Calculated properties

α-cristobalite SiO2(101) with single silanols (one OH per surface Si) at 4.9 per nm², reaction O-H* + Ni(dmap)2 → O-Ni(dmap)* + Hdmap (first ligand exchange; dmap = 1-dimethylamino-2-propoxo), 1.63 nm² cell
functional: r2SCAN+rVV10
remark: not checked against measurements
E_ads before reaction (negative = bound): -1.80 eV
reaction energy ΔE, separated reactants → separated products: -0.10 eV
ΔE_rxn from the separated reactants to the separated products, at the most favourable site found: -0.29 eV
reaction energy ΔE, separated reactants → adsorbed products (before desorption): -1.67 eV
energy of desorption of the gaseous product: 1.57 eV

otherwise chlorine-terminated Si(001)-2×1 surface, reaction B(CH3)3(g) → B(CH3)2* + CH3* (dissociative adsorption) at the two atoms of one dimer (bare Si and bare Si), 2.36 nm² cell
functional: RPBE//r2SCAN+rVV10
remark: not checked against measurements
adsorption energy E_ads of the reactant (negative = exothermic): 0.37 eV
relative energy of the product (non-interacting reactants taken as zero): -1.05 eV

LiF(100), ligand transfer F* + Htfac → tfac* + HF (tfac = trifluoroacetylacetonate), which hands tfac to a top Li atom (originally bonded to 5 F), 1.18 nm² cell
functional: RPBE//r2SCAN+rVV10
remark: not checked against measurements
E_ads before reaction (negative = bound): 0.45 eV
reaction energy before product desorption, relative to the separated reactants: 1.75 eV

F-terminated α-Al2O3(0001) (15.3 F/nm²), ligand transfer F* + TiCl4 → Cl* + TiFCl3, which hands Cl to a top Al atom (originally bonded to 3 O and 3 F; already with 2 Cl in place of as many F), 1.37 nm² cell
functional: r2SCAN+rVV10
remark: not checked against measurements
E_ads before reaction (negative = bound): -0.36 eV

hydrogen-passivated Si0.5Ge0.5(100)-2×1 surface with a single H bonded to every dimer atom, etch step (*Ge)2(*SiH)Ge• + HBr(g) → (*Ge)2(*SiH)GeBr + H(g) (the dangling bond taking Br from HBr), 1.22 nm² cell
functional: r2SCAN+rVV10
remark: not checked against measurements; one random arrangement of the alloy
adsorption energy E_ads before reaction (negative = exothermic): -0.28 eV
overall reaction energy (isolated reactants to isolated products): 0.59 eV
energy of the adsorbed products relative to the separated reactants: 0.58 eV
desorption energy E_des of the volatile product: 0.01 eV

Ge(110) with H termination away from the reaction site, reaction C2H2(g) → C2H2* (addition to dangling bonds; one C atom bonds to each site) at two top atoms that face each other across a trough (bare Ge and bare Ge), 1.36 nm² cell
functional: RPBE//r2SCAN+rVV10
remark: not checked against measurements
E_ads before reaction (negative = bound): 0.05 eV
energy change on going from the separated reactants to the product: -2.07 eV

clean InN(10-10), reaction Zn(C2H5)2(g) → ZnC2H5* + C2H5* (dissociative adsorption; ZnC2H5 goes to the N atom and C2H5 to the In atom) at two bonded surface atoms (bare In and bare N), 1.61 nm² cell
functional: r2SCAN+rVV10
remark: not checked against measurements
E_ads before reaction (negative = bound): -1.75 eV
energy change on going from the separated reactants to the product: -2.71 eV

β-ZrF4(-111), ligand transfer F* + HCOOH → HCOO* + HF, which hands HCOO to a top Zr atom (originally bonded to 6 F), 1.80 nm² cell
functional: RPBE//r2SCAN+rVV10
remark: not checked against measurements
E_ads before reaction (negative = bound): -0.20 eV
reaction energy before product desorption, relative to the separated reactants: 0.90 eV
reaction energy ΔE = E(separated products) − E(separated reactants), lowest-energy surface structure found: 0.72 eV

TiN(111) with Ti termination, clean, etch step CHF3(g) → CHF2 (on 3 Ti) + F (on 3 Ti) (CHF3 breaking its C-F bond), 0.93 nm² cell
functional: RPBE//r2SCAN+rVV10
remark: not checked against measurements; its electronic state is in doubt; r2SCAN+rVV10's magnetism here may be an artefact
E_ads before reaction (negative = bound): 0.18 eV
energy change from the separated reactants to the product: -2.50 eV

bare α-MoO3(010), ligand transfer O* + CH3COCl → O-CO(CH3)* + Cl*, which hands Cl to a top Mo atom (originally bonded to 6 O), 1.29 nm² cell
functional: r2SCAN+rVV10
remark: not checked against measurements; the slab may be too thin
E_ads before reaction (negative = bound): -0.41 eV
energy change from the separated reactants to the product: 0.22 eV

amorphous Si3N4 with 4.3 NH2 and 4.3 NH per nm², reaction N-H* + SiH3(NiPr2) → N-SiH3* + HNiPr2 (first ligand exchange), 1.16 nm² cell
functional: HSE06-D3(BJ)//r2SCAN+rVV10
remark: not checked against measurements; one patch of a glass that a learned potential made
adsorption energy E_ads of the reactant (negative = exothermic): -0.83 eV

F-terminated m-HfO2(-111) (18.3 F nm⁻²), etch step HCl(g) → Cl (on 1 Hf) + H (on 1 O), with the surface's Hf-F and Hf-F formed, and O-Hf and Hf-F parted (HCl splitting its H-Cl bond, starting over Hf and O), 1.31 nm² cell
functional: HSE06-D3(BJ)//r2SCAN+rVV10
remark: not checked against measurements; the surface is metastable, as it has a lower form
E_ads before reaction (negative = bound): -0.42 eV
energy change from the separated reactants to the product: 0.60 eV